Simulation summary

With rev-vdW-DF2, we obtain for the (111) surface of Rh2Si in Pnma (outer planes as cut: Si/Rh/Rh/Rh at depths of 0.0/0.6/0.8/1.0 Å, axes: 5.5 × 3.9 × 7.4 Å) (remark: not checked against measurements) a γ_surf (at mid-range chemical potentials) of 2.7 J m⁻², a γ_surf (Si-poor limit) of 2.6 J m⁻² and a γ_surf (Si-rich limit) of 2.8 J m⁻².

Calculations on a t-ZrO2 (101) slab in vacuum (P42/nmc, 5 cation layers) (Miller indices referred to a 3.6 × 3.6 × 5.2 Å cell, NH substituted for O, 4 per 45 Å² surface cell on each side) with r²SCAN on r²SCAN+rVV10 geometries (remark: not checked against measurements) yield a γ_surf (mean of both faces, relative to the crystal and free NH3 and H2O at 0 K) of 2.9 J m⁻², an excess energy over the bulk monoclinic (P21/c) polymorph and free NH3 and H2O molecules at 0 K of 902.6 meV per cation, an E(parent bulk) − E(monoclinic P21/c bulk) of 79.8 meV per cation and a reaction energy ΔE per replacement of O with NH on the pristine film, consuming NH3 and releasing H2O (negative if favourable) of 1.178 eV.

With one-shot HSE06 on r²SCAN+rVV10 orbitals and geometries, we obtain for a free-standing (100) film of 4 cation layers cut from polar orthorhombic (Pca21) HfO2 (polar axis c, with 2 H2O taken up on each face per 25 Å² cell) (remark: the same calculation in r2SCAN+rVV10 missed its lab check) a γ_surf (mean of both faces, relative to the crystal and free H2O at 0 K) of 0.0 J m⁻² and an E_ads per H2O on the clean slab (negative if exothermic) of -1.141 eV.

With r²SCAN+rVV10 on rescaled PBEsol geometries, we obtain for the (3 -1 1) surface of NiAl in Pm-3m (unreconstructed, vicinal to Al-ended (100), third lowest-energy edge termination in PBEsol at midway chemical potentials, whose least coordinated atom is Al with 4 neighbours, with 1 more Al atom per period than the crystal and its terraces would have) (remark: not checked against measurements; run without spin, though a magnetic state lies lower) a γ_surf (chemical potentials midway between the pure elements' limits) of 3.0 J m⁻².

Calculations on a free-standing (11-20) film of 5 cation layers cut from hexagonal (P-3m1) La2O3 (bare slab, Miller indices for a 3.9 × 3.9 × 6.1 Å cell) with r²SCAN+rVV10 (remark: not checked against measurements) yield a γ_surf (mean of both faces) of 1.3 J m⁻², an energy relative to the bulk hexagonal (P-3m1) phase of 677.8 meV per cation and an absolute difference in E_vac between the top and bottom surfaces of 0.00 eV.

With r²SCAN on r²SCAN+rVV10 geometries, we obtain for an unsupported 4-cation-layer slab model of the rutile (P42/mnm) SnO2 (110) surface (uncapped, lattice free to relax in plane, pre-relaxation areas) (remark: not checked against measurements) a γ_surf (mean of both faces) of 1.3 J m⁻², a ΔE vs. bulk rutile (P42/mnm) of 428.7 meV per cation and an absolute difference in E_vac between the top and bottom surfaces of 0.00 eV.

Calculations on the (001) surface of RhSi in Pnma (outer planes as cut: Si/Rh/Rh/Si at depths of 0.0/0.9/1.5/2.5 Å, axes: 5.6 × 3.1 × 6.4 Å) with optB88-vdW//rev-vdW-DF2 (remark: not checked against measurements) yield a γ_surf of 2.1 J m⁻².

With PBEsol on r²SCAN+rVV10 geometries, we obtain for a free-standing (110) film of 3 cation layers cut from zinc blende (F-43m) ZnO (bare slab, Miller indices for a 4.5 × 4.5 × 4.5 Å cell) (remark: not checked against measurements) a γ_surf (mean of both faces) of 1.1 J m⁻², a total energy with respect to the bulk wurtzite structure (space group P63mc) of 670.1 meV per cation, an energy of the crystal that it was cut from relative to the bulk wurtzite (P63mc) phase of 13.9 meV per cation and an absolute difference in E_vac between the top and bottom surfaces of 0.00 eV.

With PBEsol on r²SCAN+rVV10 geometries, we obtain for a freestanding (100)-oriented film of rocksalt MgO (Fm-3m, 8 cation layers thick) (2×2 supercell, 2 NH3 adsorbed on each surface per 35 Å² cell) (remark: not checked against measurements) a γ_surf (mean of both faces, relative to the crystal and free NH3 at 0 K) of 0.6 J m⁻², an energy relative to the bulk rock salt (Fm-3m) phase and free NH3 at 0 K of 78.5 meV per cation and an E_ads per NH3 on the clean slab (negative if exothermic) of -0.467 eV.

With PBEsol on r²SCAN+rVV10 geometries, we obtain for an unsupported 4-cation-layer slab model of the rutile (P42/mnm) GeO2 (110) surface (2×1 cell, with 2 × (O replaced by 2 F) on each face per 36 Å² cell) (remark: not checked against measurements) a γ_surf (mean of both faces, relative to the crystal and free HF and H2O at 0 K) of 0.0 J m⁻², an energy relative to the bulk rutile (P42/mnm) phase and free HF and H2O at 0 K of 11.3 meV per cation, an E_sub per substitution of 2 F for one O on the pristine slab, using HF and producing H2O (negative when energetically favoured) of -1.071 eV and an absolute difference in E_vac between the top and bottom surfaces of 0.00 eV.

With one-shot HSE06 on r²SCAN+rVV10 orbitals and geometries, we obtain for a free-standing (112) film of 8 cation layers cut from tetragonal (P42/nmc) Hf0.5Zr0.5O2 (indexed on a 3.6 × 3.6 × 5.2 Å cell, Hf and Zr in alternate planes, with 1 × (O added as a peroxide) on each face per 37 Å² cell) (remark: not checked against measurements) a γ_surf (mean of both faces, relative to the crystal and free O2 at 0 K) of 1.4 J m⁻², a total energy referenced to the bulk monoclinic (P21/c) crystal and isolated O2 molecules at T = 0 K of 535.1 meV per cation and an E(parent bulk) − E(monoclinic P21/c bulk) of 125.9 meV per cation.

Calculations on the (021) surface of ZrSi2 in Cmcm (outer planes as cut: Si/Zr/Zr/Si at depths of 0.0/0.7/0.9/1.6 Å, axes: 3.7 × 14.8 × 3.7 Å) with RPBE//rev-vdW-DF2 (remark: not checked against measurements) yield a γ_surf (at mid-range chemical potentials) of 1.6 J m⁻².

With r²SCAN+rVV10//rev-vdW-DF2, we obtain for the (010) surface of scandium monosilicide in Cmcm, #63 (outer planes as cut: Sc/Si/Si/Sc at depths of 0.0/0.6/2.2/2.7 Å, axes: 4.0 × 9.9 × 3.7 Å) (remark: not checked against measurements) a γ_surf of 1.4 J m⁻².

Calculations on an unsupported 6-cation-layer slab model of the rutile (P42/mnm) TiO2 (100) surface (2×2 supercell, 1 NH3 adsorbed on each surface per 54 Å² cell) with one-shot HSE06 on r²SCAN+rVV10 orbitals and geometries (remark: not checked against measurements) yield a γ_surf (mean of both faces, relative to the crystal and free NH3 at 0 K) of 0.4 J m⁻² and an E_ads per NH3 on the clean slab (negative if exothermic) of -1.096 eV.

Calculations on an unsupported (0001) nanosheet of 2 cation layers taken from the wurtzite polymorph of GaN (P6_3mc) (2×2 slab model with a 35 Å² cross section, F⁻/H⁺ added to the positive/negative side, 3 per side) with one-shot HSE06 on r²SCAN+rVV10 orbitals and geometries (remark: not checked against measurements) yield a γ_surf (mean of both faces, relative to the crystal and free HF at 0 K) of 0.1 J m⁻² and a formation energy from bulk wurtzite (P63mc) and free HF molecules at 0 K of 82.0 meV per cation.

Calculations on the (011) surface of dinickel silicide in Pnma, #62 (outer planes as cut: Si2/Ni2/Ni2/Ni2 at depths of 0.0/0.2/1.0/1.4 Å, axes: 5.0 × 3.7 × 7.0 Å) with RPBE//rev-vdW-DF2 (remark: not checked against measurements) yield a γ_surf of 1.9 J m⁻².